DFT results

HSE06 predicts that Crᵢ in AlSb (F4̄3m) (remark: a lower state may be missing; the guest may have taken a host atom's site; this method missed its lab check) has a lower limit of the stable charge states of -1 e.
harmonic transition-state theory on RPBE//rev-vdW-DF2 gives the reaction Si2H6* → SiH3SiH2* + H* on Si-terminated Mo3Si(110) (remark: the barrier may be too low, as DFT didn't follow the whole path) a log10 of the reaction probability per gas-surface collision at 300 °C of 0.0.
ωB97M-V without VV10//ωB97X-D3(BJ) predicts that gaseous ScCl (name: scandium monochloride) (remark: not checked against measurements; a ground state's spin is unsure; spin-contaminated) has a mean static electronic polarisability of 15.6 Å³.
harmonic transition-state theory on r2SCAN+rVV10//rev-vdW-DF2 predicts that the reaction Me-amd* + O* → CH3NC(CH3)NCH2* + OH* on Ir(111) (Me-amd: N,N'-dimethylacetamidinate) (remark: the same calculation in rev-vdW-DF2 missed its lab check on barriers) has a log10 of the forward rate constant in site⁻¹ s⁻¹ at 200 °C and unit coverages of -0.5, a log10 of the forward rate constant in site⁻¹ s⁻¹ at 300 °C and unit coverages of 1.8, a log10 of the forward rate constant in site⁻¹ s⁻¹ at 400 °C and unit coverages of 3.4 and a common logarithm of the rate constant of the back reaction in s⁻¹ per site, at 300 °C and unit coverages of 0.3.
r2SCAN ΔSCF on r2SCAN+rVV10 geometries predicts that a Zn atom (bonded to 2 C, and to 2 O of the surface) of intact adsorbed ZnEt2 on clean (1̄11) face of HfO₂ in the monoclinic phase (coverage 0.76 × 10¹⁴ cm⁻²) (remark: its lab check passed, but had no case like this; its calibration, in a metal, may not carry over) has an EB(Zn 2p3/2) (adsorbate-free surface E_vac = 0, calibrated to one experimental line) of 1026.39 eV.
r2SCAN predicts that Co dissolved in CTa₂ (P3̄m1) (element-rich limits at μi = μi(pure element) or where a vacancy formation energy reaches zero, other compounds neglected) (remark: not checked against measurements) has an equilibrium interstitial diffusion activation energy Q in the Ta-rich limit, measured from its lowest-energy site of 3.74 eV and an equilibrium interstitial diffusion activation energy Q in the C-rich limit, measured from its lowest-energy site of 4.84 eV.
transition-state theory on RPBE//r2SCAN+rVV10 predicts that the reaction O-H* + O-SiCl3* → (O)2SiCl2* + HCl (later ligand exchange; following O-H* + SiCl4 → O-SiCl3* + HCl; the grafted Si is bonded to one O of the surface) on amorphous SiO2 with 4.1 OH per nm² (1.45 nm² cell) (remark: r2SCAN+rVV10 missed its lab check on barriers; one patch of a glass that a learned potential made) has a log10 of the rate constant in s⁻¹ at 100 °C of -5.8, a log10 of the rate constant in s⁻¹ at 200 °C of -2.2, a log10 of the rate constant in s⁻¹ at 300 °C of 0.1 and a log10 of the rate constant in s⁻¹ at 400 °C of 1.7.
scalar-relativistic r2SCAN predicts that a free pair of neutral lutetium and hafnium atoms (putative electronic ground state) has a highest occupied molecular orbital energy at a separation of 0.4 Å of -2.64 eV, a highest occupied molecular orbital energy at a separation of 0.45 Å of -2.66 eV, a highest occupied molecular orbital energy at a separation of 0.5 Å of -4.24 eV, a highest occupied molecular orbital energy at a separation of 0.6 Å of -5.32 eV, a highest occupied molecular orbital energy at a separation of 0.7 Å of -5.02 eV and a highest occupied molecular orbital energy at a separation of 0.8 Å of -5.21 eV.
r2SCAN predicts that a Zn atom (bonded to 4 O; 2.42 Å from the defect) at interstitial H (charge +1; as a hydroxyl; nearest metals Ga at 2.4 Å, Zn at 2.4 Å, Zn at 2.4 Å, Zn at 2.7 Å and Zn at 2.9 Å) in a-Ga-Zn-O (cation ratio Ga:Zn = 1:2) (remark: not checked against measurements; a learned potential made the glass; includes a lasting rearrangement of the glass; without the cell's charged background, about 0.2 eV higher per unit of positive charge; with the core hole its sign may differ) has a Zn 1s XPS binding energy shift (initial-state approximation) referenced to the mean of all Zn sites in the defect-free film of 0.21 eV and a Zn 1s binding energy shift in the initial-state approximation, relative to the same atom without the defect of 0.21 eV.
PBEsol gives polar orthorhombic (Pca21) HfO₂ with 25% Zr on the cation sites, the dopants filling adjacent cation planes in turn, normal to the b axis (polar–spacer layer exchange pathway, uniform ferroelectric switching in a Hf₂₄Zr₈O₆₄ supercell at zero stress) (remark: the same calculation in r2SCAN+rVV10 missed its lab check; another path to the same state is lower; real films switch at far lower fields) a homogeneous-switching coercive field from the path's steepest slope, forward of 17.0 MV/cm and a homogeneous-switching coercive field from the path's steepest slope, backward of 16.9 MV/cm.
PBE0-D3(BJ)/SMD//B3LYP-D4 gives the aqueous cleavage of the Si-N bond of Si(NH2)3-NHSiF3 (a cluster model of silicon nitride) by acid hydrolysis with H3O⁺ (3 further explicit waters, etchant at 1 mol/L, associative path) (remark: this method missed its lab check; probably overstates the barrier, as another protonated group would leave first; ωB97M-V's Si-N barriers are far below those from measured etch rates) a Gibbs free energy of activation ΔG‡ at 25 °C for the greatest climb from the reactants or any previously reached minimum of 105.3 kJ mol⁻¹ and a log10 of the Eyring rate constant per bond (s⁻¹) at 25 °C and 1 M etchant of -5.7.
r2SCAN gives an O atom (bonded to 1 In, 1 Ga and 2 Zn; to 1 In, 1 Ga and 1 Zn without the defect; 2.62 Å from the defect) at interstitial H (charge -1; as H on metal; nearest metals Ga at 1.5 Å, Zn at 2.3 Å, Ga at 2.5 Å, Ga at 2.9 Å and Zn at 3.0 Å) in am-InGaZnO₄ (remark: not checked against measurements; a learned potential made the glass; the structure isn't a minimum in HSE06; usually not the lowest form at this charge; without the cell's charged background, about 0.2 eV higher per unit of positive charge; with the core hole its sign may differ) an O 1s XPS binding energy shift (initial-state approximation) referenced to the mean of all O sites in the defect-free film of -0.41 eV and an O 1s binding energy shift in the initial-state approximation, relative to the same atom without the defect of 0.11 eV.